Simulation summary

Task: estimate the r2SCAN on HSE06 geometries result for B at the Si position neighboring N at the O position in alpha-quartz silicon dioxide (space group P3221) (charge +1, spin 1/2, about C1 symmetry, nucleus: O with 1 B at 1.32 Å and 1 Si at 1.65 Å, 2.4 Å from the atom with the most spin).
Answer: oxygen-17 quadrupole coupling constant (QCC) -4.99 MHz and spin density integrated over the atom's Voronoi cell 0.012 electrons

Task: estimate the r2SCAN on HSE06 geometries result for Ta on Hf's site in monoclinic HfO2 (space group P21/c) (charge 0, spin 1/2, about C1 symmetry, nucleus: O with 1 Ta at 2.14 Å and 3 Hf at 2.17 to 2.27 Å, 2.14 Å from the atom with the most spin).
Answer: oxygen-17 quadrupole coupling constant (QCC) -1.05 MHz and spin density integrated over the atom's Voronoi cell 0.038 electrons